Crystal & Space group & System & Theory & Remark & Result \\
\hline
Fe$_{4}$Rh & I4/mmm, tetragonal & - & r2SCAN & - & reflectance (450 nm) 54 %; reflectance (550 nm) 56 %; reflectance (633 nm) 53 %; reflectance (650 nm) 53 % \\
Y$_{3}$Cu$_{2}$ & P4/mbm, tetragonal & - & r2SCAN & - & interband ε2 (0.5 eV) 56; interband ε2 (0.75 eV) 46; interband ε2 (1 eV) 35; interband ε2 (1.25 eV) 25; interband ε2 (1.5 eV) 27; interband ε2 (2 eV) 13 \\
Sr$_{2}$TmWO$_{6}$ & C2/m, monoclinic & - & HSE06 & 4f levels left out & calculated least direct gap 1.29 eV \\
Ba$_{2}$Ir$_{3}$AgSn$_{4}$ & P$\bar{4}$m2, tetragonal & recoil-free γ-ray resonance absorption by tin-119 & r2SCAN & - & mean isomer shift against CaSnO3 or SnO2 1.77 mm/s \\